transition-state theory on optB88-vdW//r²SCAN+rVV10 gives the reaction MoO2Cl2 → MoO2Cl* + Cl* at a full inhibitor layer of aniline (bound by aniline → C6H6N* + ½ H2; 3.5 per nm²) on W(110) with a (2×1) array of threefold-coordinated O adatoms at a coverage of 0.5 ML (supercell area 1.70 nm², p_gas = 10 Pa) (remark: not checked against measurements; from a constrained structure, not a true saddle; the top may be a constrained point on the way into the layer; with estimated vibrations) a log10 of the rate constant of the reaction from the adsorbed state in s⁻¹ (400 °C) of 7.3.